rock-salt ScP (Fm-3m) by MACE-MPA-0 (machine-learned potential) -> polycrystalline shear modulus in the Voigt-Reuss-Hill approximation 73.78 GPa, Young's modulus (Voigt–Reuss–Hill average) 178.2 GPa, elastic stiffness c11 239.6 GPa, elastic stiffness c12 32.59 GPa, elastic stiffness c44 58.65 GPa
orthorhombic SnPbSe2 (Pmm2), in the PbSnS2 lattice by r²SCAN (remark: without LO-TO splitting) -> top zone-centre optical mode 126 1/cm